Relaxed structures from a DFT study of Re on Al's site in ScAl7N8 (Cm)

They can include metastable forms and reference structures, such as a clean host or a free molecule. Learned potentials proposed many of the starting structures, and made any amorphous part.

A periodic cell (Al27N32ReSc4, charge +3, atomic moments summing to 0.9 μB), relaxed in r2SCAN with forces of up to 0.11 eV/Å left:
64
Lattice="-5.0116 6.3218 5.4805 5.0116 6.3218 -5.4805 -5.0257 6.3218 -5.484" pbc="T T T"
Al 0.052 10.973 -8.256
N -0.654 9.484 -7.421
Al -2.511 9.401 -7.293
Re -2.489 12.645 -7.312
N -0.582 12.645 -7.295
Al 0.015 6.323 -5.466
N 1.971 6.323 -5.472
Al -5.002 9.484 -5.462
N -3.05 9.479 -5.472
Sc 0.001 9.484 -5.488
N 2.067 9.492 -5.487
N -2.886 12.645 -5.501
Al -5.002 15.806 -5.463
N -3.05 15.81 -5.472
Al -2.472 7.874 -4.55
Al 2.577 7.919 -4.636
N -0.585 7.815 -4.499
N -5.606 7.988 -4.501
N -5.598 10.971 -4.495
Al -2.453 10.983 -4.481
N -0.601 11.155 -4.498
N -5.598 14.318 -4.496
Al -2.454 14.307 -4.481
N -5.605 17.301 -4.501
Al -4.96 7.994 -2.775
N -3.076 4.736 -2.726
Al -0.074 4.739 -2.739
N 1.93 4.779 -2.743
N -3.076 7.91 -2.726
Al -0.074 7.906 -2.739
N 1.93 7.866 -2.743
N -3.094 11.047 -2.72
Al -5.001 11.057 -2.729
Al 0.019 11.09 -2.727
Al -5.001 14.232 -2.729
N -3.094 14.243 -2.72
N -0.597 6.323 -1.92
N -5.666 9.483 -1.941
Al -2.516 12.645 -1.851
N -0.64 12.645 -1.939
Al -2.443 3.161 -1.823
N -0.523 3.159 -1.826
Al -2.506 6.323 -1.838
Al -2.443 9.485 -1.823
N -0.524 9.487 -1.826
Al -7.523 9.566 -1.813
Al -7.457 12.645 -1.839
N -5.547 12.645 -1.829
N -3.016 6.323 0.012
Sc -0.045 6.323 0.028
Sc -5.012 9.483 -0.008
N -2.946 9.476 -0.006
Sc -10.017 12.644 -0.022
N -7.954 12.645 -0.016
Al -4.929 6.323 0.119
Al -2.435 11.048 0.845
Al -2.455 4.719 0.947
Al -2.455 7.927 0.947
Al -7.483 11.094 0.93
N -5.612 7.812 0.982
N -5.596 11.152 0.982
N -3.089 4.76 2.741
N -3.089 7.886 2.741
Al -4.993 7.878 2.754

A periodic cell (Al27N32ReSc4, charge +4), relaxed in r2SCAN with forces of up to 0.40 eV/Å left:
64
Lattice="-5.0116 6.3218 5.4805 5.0116 6.3218 -5.4805 -5.0257 6.3218 -5.484" pbc="T T T"
Al 0.023 11.07 -8.204
N -0.631 9.498 -7.411
Al -2.515 9.466 -7.318
Al -2.429 12.642 -7.297
N -0.524 12.642 -7.3
Re -0.026 6.327 -5.473
N 1.814 6.318 -5.465
Al -4.993 9.479 -5.471
N -3.024 9.476 -5.467
Sc -0.015 9.548 -5.494
N 2.044 9.483 -5.485
N -2.978 12.642 -5.495
Al -4.994 15.803 -5.471
N -3.025 15.808 -5.466
Al -2.476 11.089 -4.56
Al -2.475 14.195 -4.56
N -0.573 7.749 -4.488
Al -2.591 7.914 -4.524
N -5.595 7.973 -4.507
Al 2.596 8.034 -4.47
N -5.618 10.956 -4.504
N -0.595 11.165 -4.488
N -5.618 14.327 -4.504
N -5.593 17.311 -4.507
Al -4.954 10.935 -2.801
Al -4.954 14.348 -2.801
N -3.074 4.723 -2.728
N 1.944 4.748 -2.724
Al -4.988 7.893 -2.724
N -3.074 7.917 -2.728
N 1.944 7.893 -2.723
N -3.083 11.045 -2.733
Al 0.025 11.078 -2.735
N -3.083 14.239 -2.733
Al 0.074 4.745 -2.621
Al 0.073 7.894 -2.621
N -0.629 6.32 -1.968
Al -2.479 12.642 -1.976
N -5.643 9.464 -1.93
Al -7.553 12.642 -1.867
N -0.633 12.642 -1.911
Al -2.438 3.161 -1.826
N -0.524 3.157 -1.832
Al -2.52 6.32 -1.839
Al -7.527 9.496 -1.836
Al -2.439 9.479 -1.826
N -0.524 9.483 -1.832
N -5.545 12.641 -1.795
Al -4.975 6.319 0.024
N -3.027 6.321 0.007
Sc -0.022 6.32 0.006
Sc -5.027 9.413 -0.012
N -2.969 9.48 -0.005
Sc -9.979 12.644 -0.014
N -7.87 12.641 -0.003
Al -2.474 4.744 0.937
Al -2.474 7.897 0.937
N -5.606 7.796 0.993
Al -2.414 10.929 1.009
Al -7.601 11.047 0.958
N -5.582 11.217 0.991
Al -4.987 7.884 2.746
N -3.072 4.755 2.757
N -3.072 7.885 2.756

A periodic cell (Al27N32ReSc4, charge +2, atomic moments summing to 1.8 μB), relaxed in r2SCAN with forces of up to 0.21 eV/Å left:
64
Lattice="-5.0116 6.3218 5.4805 5.0116 6.3218 -5.4805 -5.0257 6.3218 -5.484" pbc="T T T"
Al 0.002 11.062 -8.214
N -0.633 9.483 -7.419
Al -2.518 9.476 -7.325
Al -2.44 12.642 -7.296
N -0.532 12.642 -7.294
Re -0.215 6.318 -5.469
N 1.859 6.32 -5.471
Al -5.01 9.467 -5.466
N -3.047 9.482 -5.469
Sc 0.013 9.544 -5.495
N 2.067 9.475 -5.48
N -2.976 12.642 -5.487
Al -5.009 15.818 -5.466
N -3.047 15.803 -5.468
N -5.6 7.942 -4.52
Al 2.547 7.916 -4.533
Al -2.52 7.953 -4.5
N -5.614 10.949 -4.508
Al -2.477 11.088 -4.547
N -0.595 11.167 -4.488
Al -2.476 14.196 -4.548
N -5.613 14.335 -4.508
N -5.6 17.342 -4.519
N -0.602 7.87 -4.433
Al -4.954 10.983 -2.788
Al -4.954 14.301 -2.788
N -3.096 4.724 -2.719
Al 0.074 4.744 -2.65
N 1.955 4.753 -2.722
Al -5.01 7.9 -2.734
N -3.096 7.916 -2.719
Al 0.073 7.896 -2.652
N 1.954 7.888 -2.722
N -3.071 11.043 -2.73
Al 0.01 11.082 -2.728
N -3.071 14.242 -2.731
N -0.625 6.32 -1.949
N -5.644 9.479 -1.939
Al -7.484 12.642 -1.918
N -5.549 12.642 -1.939
Al -2.524 12.642 -1.856
N -0.635 12.642 -1.887
Al -2.438 3.158 -1.822
N -0.527 3.156 -1.823
Al -2.517 6.32 -1.839
Al -7.529 9.487 -1.844
Al -2.437 9.482 -1.823
N -0.526 9.484 -1.824
Al -4.976 6.32 0.027
N -3.025 6.321 0.015
Sc -0.021 6.32 0.008
Sc -4.998 9.418 -0.015
N -2.945 9.486 -0.001
Sc -9.894 12.642 -0.02
N -7.729 12.643 -0.01
Al -2.466 4.725 0.94
Al -2.466 7.916 0.94
Al -2.465 11.045 0.947
N -5.606 7.795 0.992
Al -7.531 11.011 0.981
N -5.613 11.091 1.049
N -3.089 4.749 2.753
Al -5.002 7.88 2.752
N -3.089 7.891 2.753

A periodic cell (Al27N32ReSc4), relaxed in r2SCAN with forces of up to 0.27 eV/Å left:
64
Lattice="-5.0116 6.3218 5.4805 5.0116 6.3218 -5.4805 -5.0257 6.3218 -5.484" pbc="T T T"
Al 0 11.051 -8.21
N -0.632 9.468 -7.422
Al -2.515 9.471 -7.323
Al -2.439 12.642 -7.299
N -0.532 12.643 -7.291
N -2.794 6.321 -5.468
N 1.945 6.32 -5.469
Al -5.009 9.463 -5.465
N -3.06 9.489 -5.473
Sc 0.032 9.507 -5.489
N 2.088 9.475 -5.474
N -2.962 12.642 -5.482
Al -5.009 15.821 -5.464
N -3.061 15.795 -5.473
Al 2.536 7.874 -4.552
N -5.594 7.957 -4.505
Al -2.503 7.953 -4.495
N -5.607 10.946 -4.522
Al -2.466 11.08 -4.546
N -0.585 11.162 -4.502
Al -2.465 14.204 -4.547
N -5.607 14.337 -4.522
N -5.594 17.328 -4.505
N -0.636 7.946 -4.39
Al -4.948 11.011 -2.79
Al -4.948 14.274 -2.789
N -3.106 4.724 -2.699
Al 0.074 4.74 -2.681
N 1.963 4.753 -2.713
Al -5.009 7.911 -2.73
N -3.104 7.915 -2.698
Al 0.075 7.9 -2.681
N 1.965 7.888 -2.713
N -3.056 11.037 -2.735
Al 0.012 11.082 -2.736
N -3.056 14.248 -2.736
N -5.563 12.642 -2.074
N -0.618 6.32 -1.94
N -5.642 9.494 -1.943
Al -7.443 12.642 -1.895
N -0.629 12.642 -1.914
N -0.523 3.149 -1.815
Al -2.43 3.157 -1.818
Al -2.508 6.319 -1.837
Al -7.525 9.492 -1.842
Al -2.429 9.483 -1.818
N -0.522 9.491 -1.815
Al -2.537 12.643 -1.81
Al -4.97 6.32 0.027
N -3.018 6.321 0.024
Sc -0.009 6.32 0.01
Sc -4.98 9.455 -0.009
N -2.923 9.487 0.006
Sc -9.925 12.643 -0.018
Re -5.43 12.64 -0.022
Al -2.457 4.719 0.949
Al -2.456 7.922 0.949
Al -2.477 11.088 0.929
N -5.596 7.8 0.979
Al -7.515 11.009 0.985
N -5.648 11.015 1.09
Al -5 7.88 2.745
N -3.094 4.748 2.755
N -3.094 7.892 2.755

A periodic cell (Al27N32ReSc4, atomic moments summing to 1.7 μB), relaxed in r2SCAN with forces of up to 0.28 eV/Å left:
64
Lattice="-5.0116 6.3218 5.4805 5.0116 6.3218 -5.4805 -5.0257 6.3218 -5.484" pbc="T T T"
Al -0.001 11.063 -8.198
N -0.637 9.486 -7.425
Al -2.514 9.476 -7.325
Al -2.44 12.642 -7.29
N -0.537 12.642 -7.286
Al -4.999 9.441 -5.462
Sc -0.004 9.405 -5.472
N -3.039 9.465 -5.465
N 2.061 9.455 -5.477
N -2.958 12.642 -5.472
Al -4.999 15.843 -5.461
N -3.039 15.819 -5.465
Sc -5.034 12.642 -5.411
Al -2.452 11.071 -4.553
Al -2.452 14.213 -4.554
N -5.595 7.934 -4.503
Al -2.476 7.923 -4.481
Al 2.533 7.875 -4.547
N -5.619 10.911 -4.526
N -0.573 11.133 -4.518
N -5.619 14.373 -4.525
N -5.594 17.351 -4.503
N -0.635 7.846 -4.312
Al -4.953 10.975 -2.801
Al 0.009 11.067 -2.75
Al -4.953 14.31 -2.801
N -3.109 4.733 -2.693
N 1.959 4.758 -2.705
Al -5.013 7.899 -2.718
N -3.109 7.908 -2.693
N 1.959 7.883 -2.705
N -3.058 11.036 -2.746
N -3.058 14.248 -2.746
Al 0.064 4.761 -2.633
Al 0.064 7.88 -2.633
N -5.592 12.642 -2.153
Al -7.491 12.642 -1.952
N -0.614 6.32 -1.853
N -5.648 9.476 -1.943
N -0.616 12.642 -1.926
N -0.525 3.143 -1.803
Al -2.438 3.158 -1.814
Al -2.503 6.32 -1.815
Al -7.524 9.487 -1.844
Al -2.437 9.483 -1.813
N -0.525 9.498 -1.803
Al -2.518 12.642 -1.836
Re -5.319 12.642 -0.19
Al -4.974 6.32 0.028
N -3.024 6.32 0.035
N -2.95 9.507 0.003
Sc -5.015 9.557 0.01
Sc -9.91 12.642 -0.032
N -7.763 12.642 -0.043
N -3.063 12.642 -0.013
Al -2.474 4.699 0.93
Al -2.474 7.941 0.93
Al -2.478 11.088 0.933
N -5.585 7.828 0.963
Al -7.488 11.039 1
N -5.647 11.116 1.168
N -3.099 4.735 2.738
Al -5.003 7.895 2.731
N -3.099 7.906 2.738

A periodic cell (Al27N32ReSc4, charge -2), relaxed in r2SCAN with forces of up to 0.28 eV/Å left:
64
Lattice="-5.0116 6.3218 5.4805 5.0116 6.3218 -5.4805 -5.0257 6.3218 -5.484" pbc="T T T"
Al 0.019 11.024 -8.163
N -0.656 9.465 -7.39
Al -2.534 9.457 -7.293
Al -2.45 12.642 -7.299
N -0.547 12.642 -7.304
Re 0.65 6.321 -5.458
Sc 0.024 9.294 -5.468
N -3.078 9.474 -5.468
N 2.119 9.517 -5.469
N -2.921 12.642 -5.469
N -3.08 15.81 -5.469
N 2.547 6.321 -5.428
Al -5.004 9.504 -5.443
Sc -4.996 12.642 -5.436
Al -5.005 15.78 -5.443
Al -2.444 11.036 -4.565
Al -2.443 14.249 -4.566
Al -2.569 7.845 -4.534
Al 2.602 8.004 -4.469
N -5.611 10.984 -4.471
N -0.565 11.095 -4.548
N -5.611 14.299 -4.472
N -0.747 7.771 -4.42
N -5.563 8.048 -4.438
N -5.564 17.237 -4.438
N -3.069 11.018 -2.769
Al 0.017 11.059 -2.772
N -3.069 14.265 -2.768
N -3.108 4.733 -2.678
N 1.93 4.735 -2.683
Al -0.003 4.79 -2.74
Al -4.992 7.938 -2.682
N -3.107 7.907 -2.679
Al -0.002 7.851 -2.74
N 1.93 7.906 -2.684
Al -5.005 11.079 -2.681
Al -5.005 14.206 -2.684
N -0.628 12.642 -2.036
N -0.627 6.321 -1.869
N -5.667 9.498 -1.908
N -5.684 12.643 -1.899
Al -2.52 12.641 -1.923
Al -2.436 3.168 -1.822
N -0.531 3.16 -1.817
Al -2.514 6.32 -1.815
Al -7.545 9.505 -1.812
Al -2.436 9.471 -1.823
N -0.531 9.481 -1.818
Al -7.534 12.642 -1.796
Al -4.999 6.321 0.028
N -3.047 6.32 0.033
N -2.888 9.442 0.011
Sc -4.983 9.676 0.013
N -8.134 12.642 -0.009
Sc -0.189 12.643 -0.009
N -5.576 7.87 0.932
Al -7.583 11.117 0.947
Al -2.465 4.749 0.96
Al -2.465 7.89 0.96
Al -2.411 10.959 1.01
N -5.762 11.192 1.061
Al -4.995 7.904 2.708
N -3.106 4.74 2.753
N -3.105 7.901 2.753

A periodic cell (Al27N32ReSc4, charge -2, atomic moments summing to 1.6 μB), relaxed in r2SCAN with forces of up to 0.36 eV/Å left:
64
Lattice="-5.0116 6.3218 5.4805 5.0116 6.3218 -5.4805 -5.0257 6.3218 -5.484" pbc="T T T"
Al 0.002 11.03 -8.156
N -0.644 9.46 -7.382
Al -2.519 9.46 -7.295
Al -2.448 12.642 -7.29
N -0.552 12.642 -7.291
Sc 0.018 9.265 -5.453
N -3.074 9.472 -5.464
N 2.108 9.498 -5.472
N -2.916 12.642 -5.459
N -3.075 15.812 -5.465
Al -5.007 9.483 -5.447
Sc -4.992 12.642 -5.416
Al -5.008 15.802 -5.447
Re 0.496 6.318 -5.344
Al -2.434 11.034 -4.564
N -0.554 11.084 -4.553
Al -2.433 14.251 -4.565
Al -2.605 7.842 -4.516
Al 2.564 7.942 -4.503
N -5.607 10.961 -4.49
N -5.607 14.323 -4.49
N -0.794 7.765 -4.359
N -5.58 8.029 -4.438
N -5.58 17.256 -4.438
N -3.064 11.033 -2.761
Al 0.049 11.05 -2.784
N -3.064 14.252 -2.761
N -3.126 4.732 -2.664
N 1.944 4.739 -2.677
Al 0.012 4.798 -2.711
Al 0.012 7.842 -2.711
Al -5.009 7.933 -2.676
N -3.126 7.909 -2.665
N 1.943 7.902 -2.678
Al -4.997 11.058 -2.718
Al -4.997 14.228 -2.718
N -0.568 12.642 -2.074
N -5.623 12.643 -1.963
Al -2.435 12.643 -1.966
N -5.655 9.503 -1.902
Al -2.437 3.165 -1.819
N -0.525 3.152 -1.816
Al -2.517 6.32 -1.804
N -0.629 6.32 -1.835
Al -7.53 9.502 -1.814
Al -2.436 9.475 -1.819
N -0.524 9.489 -1.818
Al -7.497 12.642 -1.807
N -2.506 12.643 -0.083
Al -4.991 6.321 0.031
N -3.042 6.32 0.045
N -2.901 9.464 0.008
Sc -4.992 9.7 0.028
N -8.133 12.642 -0.022
Sc -0.204 12.642 -0.031
N -5.566 7.879 0.928
Al -2.461 4.731 0.95
Al -2.461 7.91 0.95
Al -2.449 11.021 0.977
Al -7.617 11.12 0.964
N -5.807 11.196 1.124
Al -4.963 7.913 2.696
N -3.075 4.737 2.751
N -3.076 7.904 2.751

A periodic cell (Al27N32ReSc4, charge -2, atomic moments summing to 3.1 μB), relaxed in r2SCAN with forces of up to 0.38 eV/Å left:
64
Lattice="-5.0116 6.3218 5.4805 5.0116 6.3218 -5.4805 -5.0257 6.3218 -5.484" pbc="T T T"
Al 0.014 11.032 -8.159
N -0.66 9.475 -7.395
Al -2.531 9.47 -7.306
Al -2.453 12.643 -7.308
N -0.551 12.642 -7.296
Al -2.53 15.814 -7.306
N 2.491 6.32 -5.462
Sc 0.024 9.295 -5.471
N -3.069 9.485 -5.469
N 2.122 9.499 -5.463
N -2.921 12.642 -5.474
N -3.068 15.8 -5.469
Al -4.996 9.494 -5.441
Sc -4.994 12.642 -5.422
Al -4.995 15.79 -5.44
Al -2.432 11.046 -4.56
Al -2.432 14.239 -4.559
Al -2.581 7.859 -4.515
Al 2.603 7.954 -4.51
N -5.6 10.971 -4.474
N -0.558 11.101 -4.543
N -5.6 14.314 -4.474
N -0.765 7.816 -4.367
N -5.551 8.039 -4.437
N -5.551 17.245 -4.437
N -3.056 11.035 -2.752
Al 0.028 11.054 -2.774
N -3.056 14.25 -2.752
N -3.114 4.731 -2.662
N 1.93 4.748 -2.711
Al 0.002 4.784 -2.715
Al -4.998 7.931 -2.679
N -3.114 7.911 -2.662
Al 0.002 7.857 -2.715
N 1.93 7.894 -2.712
Al -4.99 11.05 -2.694
Al -4.99 14.234 -2.694
N -5.695 12.642 -1.977
N -0.584 12.643 -2.035
N -0.626 6.32 -1.851
N -5.671 9.487 -1.915
Al -2.461 12.642 -1.898
Al -2.431 3.164 -1.811
N -0.523 3.153 -1.804
Al -2.512 6.321 -1.803
Al -2.43 9.477 -1.811
N -0.521 9.488 -1.804
Al -7.556 12.642 -1.811
Re -4.61 12.643 -0.081
Al -4.99 6.32 0.034
N -3.037 6.32 0.045
N -2.889 9.463 0.017
Sc -4.986 9.667 0.01
N -8.114 12.643 -0.004
Sc -0.185 12.642 -0.008
N -5.569 7.861 0.938
Al -2.456 4.734 0.959
Al -2.456 7.907 0.96
Al -2.409 11.008 0.971
Al -7.593 11.104 0.966
N -5.777 11.147 1.113
Al -4.984 7.909 2.706
N -3.097 4.734 2.751
N -3.097 7.907 2.751

A periodic cell (Al27N32ReSc4, charge -4, atomic moments summing to 1.3 μB), relaxed in r2SCAN with forces of up to 0.36 eV/Å left:
64
Lattice="-5.0116 6.3218 5.4805 5.0116 6.3218 -5.4805 -5.0257 6.3218 -5.484" pbc="T T T"
Al 0 11.004 -8.174
N -0.656 9.446 -7.392
Al -2.528 9.444 -7.307
Al -2.441 12.633 -7.319
N -0.543 12.633 -7.315
Re 0.544 6.312 -5.458
N 2.622 6.311 -5.466
Sc 0.084 9.213 -5.489
Al -5.028 9.499 -5.455
N -3.104 9.473 -5.494
N 2.181 9.526 -5.493
N -2.903 12.634 -5.486
Al -5.027 15.768 -5.454
N -3.103 15.794 -5.494
Sc -4.977 12.633 -5.441
Al -2.418 11.016 -4.593
N -0.543 11.072 -4.591
Al -2.418 14.252 -4.593
Al -2.624 7.844 -4.55
Al 2.551 7.93 -4.533
N -5.584 10.985 -4.466
N -5.583 14.282 -4.466
N -0.828 7.81 -4.402
N -5.566 8.055 -4.441
N -5.567 17.211 -4.44
Al 0.026 4.808 -2.79
Al 0.026 7.814 -2.791
N -3.031 10.996 -2.804
Al 0.004 11.042 -2.806
N -3.031 14.269 -2.804
N -3.129 4.73 -2.678
N 1.956 4.723 -2.684
Al -5.011 7.94 -2.694
N -3.129 7.894 -2.678
N 1.956 7.899 -2.685
Al -4.97 11.095 -2.643
Al -4.97 14.17 -2.642
N -0.618 12.633 -2.09
N -5.769 12.632 -1.996
N -0.625 6.312 -1.873
N -5.667 9.497 -1.912
Al -2.556 12.633 -1.873
Al -2.417 3.166 -1.846
N -0.516 3.166 -1.843
Al -2.511 6.312 -1.827
Al -7.539 9.499 -1.827
Al -2.416 9.457 -1.845
N -0.515 9.456 -1.842
Al -7.582 12.633 -1.822
Al -4.984 6.312 0.014
N -3.03 6.312 0.028
N -2.831 9.418 -0.012
Sc -4.927 9.732 -0.009
N -8.168 12.633 -0.029
Sc -0.268 12.633 -0.032
N -5.554 7.873 0.89
Al -2.461 11.014 0.949
Al -7.636 11.101 0.932
Al -2.437 4.737 0.954
Al -2.436 7.886 0.955
N -5.839 11.135 1.079
N -3.121 4.718 2.728
Al -5.007 7.902 2.675
N -3.12 7.904 2.728

A periodic cell (Al27N32ReSc4, charge -3, atomic moments summing to 0.6 μB), relaxed in r2SCAN with forces of up to 0.18 eV/Å left:
64
Lattice="-5.0116 6.3218 5.4805 5.0116 6.3218 -5.4805 -5.0257 6.3218 -5.484" pbc="T T T"
Al -0.002 11.019 -8.155
N -0.658 9.46 -7.377
Al -2.532 9.466 -7.298
Al -2.45 12.642 -7.307
N -0.55 12.642 -7.293
Al -2.533 15.819 -7.298
Sc 0.069 9.249 -5.469
N -3.097 9.479 -5.473
N 2.16 9.537 -5.481
N -2.903 12.642 -5.468
N -3.097 15.805 -5.473
Re 0.527 6.32 -5.434
Al -5.021 9.501 -5.436
Sc -4.977 12.643 -5.424
Al -5.022 15.784 -5.437
Al -2.423 11.028 -4.57
N -0.547 11.083 -4.56
Al -2.423 14.257 -4.57
Al -2.601 7.854 -4.525
Al 2.556 7.952 -4.535
N -5.588 10.988 -4.457
N -5.588 14.296 -4.456
N -0.8 7.817 -4.381
N -5.572 8.055 -4.425
N -5.572 17.23 -4.425
N -3.053 11.023 -2.77
Al 0.023 11.048 -2.784
N -3.053 14.262 -2.77
N -3.131 4.737 -2.665
N 1.937 4.74 -2.694
Al 0.005 4.798 -2.747
Al 0.005 7.843 -2.747
Al -5.014 7.944 -2.674
N -3.131 7.904 -2.665
N 1.937 7.9 -2.694
Al -4.99 11.081 -2.657
Al -4.99 14.203 -2.658
N -0.588 12.642 -2.061
N -0.627 6.32 -1.852
N -5.67 9.503 -1.897
N -5.696 12.642 -1.929
Al -2.48 12.642 -1.911
Al -2.422 3.175 -1.827
N -0.518 3.166 -1.816
Al -2.515 6.32 -1.808
Al -2.422 9.466 -1.828
N -0.519 9.475 -1.817
Al -7.538 12.642 -1.796
Al -4.989 6.321 0.036
N -3.035 6.321 0.046
N -2.852 9.426 0
Sc -4.943 9.714 0.011
N -8.151 12.642 -0.008
N -2.452 12.643 -0.006
Sc -0.247 12.642 -0.012
N -5.559 7.879 0.921
Al -2.456 11.011 0.945
Al -2.441 4.745 0.966
Al -2.442 7.896 0.966
Al -7.612 11.109 0.956
N -5.811 11.145 1.1
Al -4.989 7.914 2.697
N -3.101 4.737 2.753
N -3.101 7.905 2.753

A periodic cell (Al27N32ReSc4, charge -3, atomic moments summing to 2.2 μB), relaxed in r2SCAN with forces of up to 0.34 eV/Å left:
64
Lattice="-5.0116 6.3218 5.4805 5.0116 6.3218 -5.4805 -5.0257 6.3218 -5.484" pbc="T T T"
Al -0.011 11.025 -8.155
N -0.647 9.456 -7.373
Al -2.519 9.462 -7.292
Al -2.448 12.642 -7.298
N -0.552 12.642 -7.287
Sc 0.059 9.235 -5.453
N -3.094 9.478 -5.467
N 2.15 9.524 -5.481
N -2.906 12.643 -5.461
N -3.094 15.806 -5.467
Re 0.468 6.32 -5.361
Al -5.026 9.485 -5.438
Sc -4.978 12.642 -5.421
Al -5.026 15.8 -5.437
Al -2.424 11.028 -4.569
N -0.547 11.081 -4.556
Al -2.423 14.257 -4.569
Al -2.624 7.849 -4.518
Al 2.519 7.917 -4.547
N -5.592 10.976 -4.473
N -5.592 14.308 -4.473
N -5.591 8.037 -4.426
N -5.591 17.247 -4.426
N -0.826 7.805 -4.345
N -3.051 11.031 -2.765
Al 0.049 11.046 -2.789
N -3.051 14.254 -2.765
N -3.138 4.734 -2.66
N 1.947 4.737 -2.675
Al 0.017 4.8 -2.728
Al 0.018 7.84 -2.728
Al -5.022 7.938 -2.675
N -3.138 7.908 -2.66
N 1.947 7.903 -2.676
Al -4.985 11.065 -2.689
Al -4.986 14.219 -2.689
N -0.556 12.642 -2.087
N -5.651 12.642 -1.963
Al -2.428 12.642 -1.952
N -5.657 9.506 -1.893
Al -2.426 3.172 -1.822
N -0.517 3.154 -1.816
Al -2.52 6.321 -1.805
N -0.631 6.321 -1.838
Al -7.53 9.5 -1.812
Al -2.425 9.47 -1.822
N -0.517 9.487 -1.816
Al -7.515 12.642 -1.801
N -2.445 12.643 -0.094
Al -4.99 6.32 0.037
N -3.037 6.321 0.049
N -2.861 9.439 -0.001
Sc -4.952 9.727 0.028
N -8.148 12.642 -0.019
Sc -0.243 12.642 -0.025
N -5.559 7.882 0.925
Al -2.493 11.046 0.934
Al -2.445 4.736 0.955
Al -2.445 7.905 0.956
Al -7.636 11.114 0.962
N -5.838 11.158 1.136
N -3.077 4.735 2.749
Al -4.963 7.917 2.692
N -3.077 7.906 2.75

A periodic cell (Al27N32ReSc4, charge -1, atomic moments summing to 0.9 μB), relaxed in r2SCAN with forces of up to 0.27 eV/Å left:
64
Lattice="-5.0116 6.3218 5.4805 5.0116 6.3218 -5.4805 -5.0257 6.3218 -5.484" pbc="T T T"
Al 0.012 11.075 -8.195
N -0.639 9.519 -7.445
Al -2.502 9.477 -7.328
Al -2.43 12.642 -7.282
N -0.53 12.642 -7.284
Sc -0.014 9.285 -5.487
Al -4.983 9.428 -5.455
N 2.066 9.444 -5.478
N -3.021 9.45 -5.464
N -2.933 12.642 -5.461
N -3.021 15.833 -5.464
Al -4.983 15.856 -5.455
Sc -5.012 12.642 -5.345
Al -2.421 11.056 -4.56
Al -2.421 14.228 -4.56
N -5.581 7.921 -4.502
Al -2.444 7.894 -4.475
Al 2.543 7.872 -4.543
N -5.614 10.886 -4.52
N -0.548 11.103 -4.542
N -5.614 14.398 -4.52
N -5.581 17.363 -4.502
N -0.633 7.798 -4.254
Al -4.949 10.953 -2.785
N -3.043 11.031 -2.757
Al 0.016 11.054 -2.772
Al -4.949 14.332 -2.785
N -3.043 14.253 -2.757
N -3.098 4.741 -2.684
N 1.965 4.763 -2.696
Al -4.999 7.887 -2.715
N -3.098 7.899 -2.684
N 1.965 7.877 -2.696
Al 0.064 4.775 -2.606
Al 0.064 7.865 -2.606
N -5.606 12.642 -2.235
N -5.649 9.444 -1.964
Al -7.487 12.642 -1.962
N -0.604 12.642 -1.96
N -0.516 3.137 -1.791
Al -2.429 3.158 -1.81
Al -2.481 6.32 -1.796
N -0.593 6.32 -1.776
Al -7.513 9.485 -1.848
Al -2.429 9.482 -1.811
N -0.515 9.503 -1.791
Al -2.506 12.642 -1.846
Re -5.263 12.641 -0.308
Sc -9.909 12.642 -0.053
N -7.772 12.642 -0.062
Al -4.967 6.32 0.03
N -3.016 6.32 0.048
N -2.946 9.518 0.002
Sc -5.025 9.678 -0.006
N -3.017 12.642 -0.019
Al -2.473 4.686 0.927
N -5.559 7.858 0.938
Al -2.472 7.955 0.927
Al -2.469 11.091 0.937
Al -7.456 11.068 1.006
N -5.645 11.164 1.227
N -3.096 4.729 2.733
Al -4.996 7.908 2.709
N -3.096 7.912 2.733

A periodic cell (Al27N32ReSc4, charge -1, atomic moments summing to 2.4 μB), relaxed in r2SCAN with forces of up to 0.41 eV/Å left:
64
Lattice="-5.0116 6.3218 5.4805 5.0116 6.3218 -5.4805 -5.0257 6.3218 -5.484" pbc="T T T"
Al 0.001 11.07 -8.205
N -0.652 9.51 -7.454
Al -2.516 9.474 -7.33
Al -2.444 12.642 -7.284
N -0.54 12.642 -7.286
Al -4.997 9.434 -5.456
Sc -0.013 9.361 -5.5
N -3.04 9.462 -5.469
N 2.064 9.454 -5.476
N -2.958 12.642 -5.466
Al -4.997 15.85 -5.457
N -3.039 15.822 -5.469
Sc -5.036 12.642 -5.38
Al -2.448 11.064 -4.552
Al -2.447 14.22 -4.552
N -5.591 7.924 -4.508
Al -2.459 7.923 -4.484
Al 2.533 7.875 -4.547
N -5.617 10.897 -4.526
N -0.573 11.127 -4.528
N -5.617 14.388 -4.526
N -5.59 17.36 -4.507
N -0.64 7.885 -4.276
Al -4.972 10.984 -2.772
Al 0.003 11.064 -2.762
Al -4.971 14.302 -2.773
N -3.108 4.736 -2.691
N 1.956 4.761 -2.701
Al -5.011 7.891 -2.725
N -3.108 7.904 -2.69
N 1.955 7.879 -2.702
N -3.06 11.032 -2.748
N -3.06 14.252 -2.748
Al 0.06 4.755 -2.618
Al 0.059 7.885 -2.62
N -5.605 12.644 -2.236
N -5.663 9.451 -1.974
Al -7.458 12.642 -1.948
N -0.622 12.642 -1.94
N -0.526 3.132 -1.79
Al -2.438 3.155 -1.812
Al -2.499 6.32 -1.809
N -0.61 6.32 -1.829
Al -7.526 9.488 -1.85
Al -2.438 9.485 -1.812
N -0.525 9.508 -1.79
Al -2.528 12.642 -1.835
Re -5.288 12.64 -0.186
Al -4.978 6.32 0.031
N -3.023 6.32 0.041
N -2.948 9.508 0.004
Sc -5.026 9.602 -0.02
Sc -9.902 12.642 -0.048
N -7.763 12.642 -0.036
N -3.031 12.641 -0.003
Al -2.472 4.693 0.934
Al -2.472 7.947 0.934
Al -2.478 11.086 0.933
N -5.584 7.835 0.952
Al -7.47 11.04 0.996
N -5.651 11.079 1.207
N -3.106 4.736 2.74
Al -5.008 7.898 2.719
N -3.106 7.904 2.74
